compound	case	theory	remark	result
the reaction Co(iPr-dad)* → Co* + iPr-dad* on Al/Co-terminated CoAl(110)	iPr-dad: 1,4-diisopropyl-1,4-diazabutadiene	optB88-vdW//rev-vdW-DF2	the same calculation in rev-vdW-DF2 missed its lab check; the program warned about an electronic state; DFT didn't follow the whole path	activation barrier from the adsorbed reactant 0.84 eV
the reaction CH3C(CH2)N* → CH3C(CH)N* + H* on Al/Ni-terminated NiAl(110)	-	optB88-vdW//rev-vdW-DF2	the same calculation in rev-vdW-DF2 missed its lab check	activation barrier from the adsorbed reactant 0.78 eV
bond scission of adsorbed SiH2Cl2 that gives SiHCl2* and H* on molybdenum (111)	-	rev-vdW-DF2	this method missed its lab check; it probably has a faster way to split	activation barrier from the adsorbed reactant 0.06 eV; energy of the transition state relative to the gas-phase reactant -1.94 eV
formation of Al(CH3CH(CH2)CH3)Cl* and Cl* from Al(CH3CH(CH2)CH3)Cl2* on the Al3Ta(110) surface terminated by aluminum	-	optB88-vdW//rev-vdW-DF2	the same calculation in rev-vdW-DF2 missed its lab check	activation barrier from the adsorbed reactant 0.51 eV; energy of the transition state relative to the gas-phase reactant -1.67 eV
CCHCHCHC(C)CHC* dissociation to CCHC(C)CHCHCC* + H* on CO/Ru(0001) with 3.9 CO species/nm²	A = 1.02 nm²	rev-vdW-DF2	this method missed its lab check on clean surfaces' barriers; the barrier may be too high, as the path starts above the reactants' lowest state	activation barrier from the adsorbed reactant 1.59 eV; reverse activation barrier from the separately adsorbed products 0.99 eV; energy of the transition state less that on the clean surface, both relative to the gas 0.18 eV
reaction Ti(N(CH3)2)2(Cp)* → Ti(N(CH3)2)2* + (Cp)* on Al-terminated Al3Ti(110)	-	RPBE//rev-vdW-DF2	the saddle has no imaginary mode on a rigid slab; a much lower path may exist; DFT didn't follow the whole path	activation barrier from the adsorbed reactant 1.59 eV
the reaction SiF4* → SiF3* + F* on Si-terminated tetragonal MoSi2(112) precovered with 7.3 Si per nm²	1.24 nm² cell	r2SCAN+rVV10//rev-vdW-DF2	the same calculation in rev-vdW-DF2 missed its lab check on clean surfaces' barriers; the search may have missed a lower arrangement of the layer	activation barrier from the adsorbed reactant 0.66 eV; energy of the transition state relative to the gas-phase reactant 0.35 eV; energy of the transition state less that on the clean surface, both relative to the gas -0.30 eV
reaction cyclo[CCCHCHCH]* → CCHCHCHC* on Al-terminated γ-TiAl(110)	-	RPBE//rev-vdW-DF2	-	activation barrier from the adsorbed reactant 0.28 eV
elementary step C2H2_ad → 2 CH_ad on Ir(111) with a B precoverage of 23.3 × 10¹⁴ atoms/cm²	A = 1.03 nm²	optB88-vdW//rev-vdW-DF2	the same calculation in rev-vdW-DF2 missed its lab check on clean surfaces' barriers; the surface itself rearranges; the layer rearranges into a higher form than its reference, and a lower one may exist; the saddle has no imaginary mode on a rigid slab; the search may have missed a lower arrangement of the layer	activation barrier from the adsorbed reactant 1.32 eV
RhO(Me-amd)* → Rh(Me-amd)* + O* on Rh(111)	Me-amd: N,N'-dimethylacetamidinate	r2SCAN+rVV10//rev-vdW-DF2	the same calculation in rev-vdW-DF2 missed its lab check; the slab's lower magnetic state isn't used	activation barrier from the adsorbed reactant 0.37 eV
the reaction Co(Me-amd)* → Co(CH3NC(CH2)NCH3)* + H* on Si-terminated CoSi2(111)	Me-amd: N,N'-dimethylacetamidinate	optB88-vdW//rev-vdW-DF2	the same calculation in rev-vdW-DF2 missed its lab check	activation barrier from the adsorbed reactant 1.74 eV
CH2NH2(ad) → CHNH2(ad) + H(ad) on β-Mo2N(001) (Mo/N-terminated)	-	r2SCAN+rVV10//rev-vdW-DF2	the same calculation in rev-vdW-DF2 missed its lab check; the program warned about an electronic state	activation barrier from the adsorbed reactant 0.76 eV